Simulation summary

Calculations on C14H16O3S in P-1 with r2SCAN+rVV10 yield a mean Bader charge (C) of 0.17 e, a mean Bader charge (H) of 0.08 e, a mean Bader charge (O) of -1.21 e and a mean Bader charge (S) of 0.08 e.